DFT results

With r2SCAN+rVV10//rev-vdW-DF2, we obtain for the reaction Rh(MeCp)(chd)* → Rh(cyclo[CH2CHCHCHCHCH])(MeCp)* + H* on Rh(211) (chd: 1,3-cyclohexadiene) (remark: the same calculation in rev-vdW-DF2 missed its lab check; an adsorbate's ring lies on the surface, and has nearly left its metal; DFT didn't follow the whole path; the slab's lower magnetic state isn't used) an activation barrier relative to the adsorbed reactant of 0.11 eV. Calculations on I loss from SiH2I2* to give SiH2I* and I* on the Si-terminated (111) facet of CoSi2 already carrying 9.0 Cl adatoms per nm² (slab cell with a surface area of 1.12 nm²) with rev-vdW-DF2 (remark: this method missed its lab check on clean surfaces' barriers; the surface itself rearranges; may include a further rebuilding of the surface; only an estimate, as no saddle converged) yield an activation barrier relative to the adsorbed reactant of 2.72 eV, a TS energy vs. gas-phase reactant of 2.34 eV and a coverage-induced shift of the transition-state energy from its clean-surface value, both relative to the gas phase of 2.53 eV. Calculations on the surface reaction (CH3)2NNH2_ads → CH3N(CH2)NH2_ads + H_ads on Ru(0001) with 5.9 × 10¹⁴ cm⁻² of preadsorbed CH3 (slab cell with a surface area of 1.02 nm²) with optB88-vdW//rev-vdW-DF2 (remark: the same calculation in rev-vdW-DF2 missed its lab check on clean surfaces' barriers) yield an activation barrier relative to the adsorbed reactant of 0.59 eV and a coverage-induced shift of the transition-state energy from its clean-surface value, both relative to the gas phase of 0.60 eV. Calculations on the surface step H2* → 2 H* over mixed Al/Sc-terminated Al3Sc(111) carrying 4.3 N(CH3)2 per nm² (slab cell with a surface area of 1.16 nm²) with r2SCAN+rVV10//rev-vdW-DF2 (remark: the same calculation in rev-vdW-DF2 missed its lab check on clean surfaces' barriers) yield an activation barrier relative to the adsorbed reactant of 0.49 eV, a reverse activation barrier from the separately adsorbed products of 0.89 eV and a TS energy vs. gas-phase reactant of 0.15 eV. Calculations on the reaction cyclo[CCHCHCHCH]* → cyclo[CCCHCHCH]* + H* on Al-terminated D023-ZrAl3(110) with optB88-vdW//rev-vdW-DF2 (remark: the same calculation in rev-vdW-DF2 missed its lab check) yield an activation barrier relative to the adsorbed reactant of 1.06 eV. Calculations on the splitting of surface-bound HI into hydrogen and iodine adatoms on the (110) face of molybdenum precovered with 8.9 chlorine atoms per square nanometer (slab cell with a surface area of 1.12 nm²) with rev-vdW-DF2 (remark: this method missed its lab check on clean surfaces' barriers; the layer rearranges into a higher form than its reference, and a lower one may exist; the barrier may be too low, as DFT didn't follow the whole path) yield an activation barrier relative to the adsorbed reactant of 0.51 eV, a reverse activation barrier from the separately adsorbed products of 1.26 eV and a TS energy vs. gas-phase reactant of 0.30 eV. Calculations on the reaction Al(iPr-amd)(CH3)2* → Al(iPr-amd)(CH3)* + CH3* on Al-terminated NiAl(100) (iPr-amd: N,N'-diisopropylacetamidinate) with rev-vdW-DF2 (remark: this method missed its lab check) yield an activation barrier relative to the adsorbed reactant of 0.45 eV and a TS energy vs. gas-phase reactant of -1.80 eV. Calculations on the reaction RhCl(CO)2* → Rh(CO)2* + Cl* on Si-terminated MnP-type RhSi(011) (axes b < a < c) precovered with 7.6 Cl per nm² (slab cell with a surface area of 1.58 nm²) with r2SCAN+rVV10//rev-vdW-DF2 (remark: the same calculation in rev-vdW-DF2 missed its lab check on clean surfaces' barriers; the layer rearranges into a higher form than its reference, and a lower one may exist; an adsorbed state may be short-lived) yield an activation barrier relative to the adsorbed reactant of 0.16 eV.